| Crystal | Case | Functional | Remark | r<sub>min</sub>(K–F), charge state q = +4 [Å] | Distance of the K atom from the lattice site, charge +4 [Å] | r<sub>min</sub>(K–F), charge state q = +3 [Å] | Distance of the K atom from the lattice site, charge +3 [Å] | r<sub>min</sub>(K–F), charge state q = +2 [Å] | Distance of the K atom from the lattice site, charge +2 [Å] |
|---|---|---|---|---|---|---|---|---|---|
| alpha-AlF<sub>3</sub> | potassium atom occupying an aluminum lattice site (K<sub>Al</sub>) | DD-RSH-CAM | this charge state isn't settled | 2.44 | 2.61 | 2.49 | 1.13 | 2.35 | 1.13 |